First-principles data

grain-boundary diffusion of P in the Σ9 (114)[11̄0] symmetric tilt boundary of bcc Mo was studied in r2SCAN (remark: this method missed its lab check), where its P interstitial/interstitialcy migration energy, [11̄0] direction equals 1.34 eV and its P interstitial/interstitialcy migration energy, [221̄] direction equals 3.19 eV.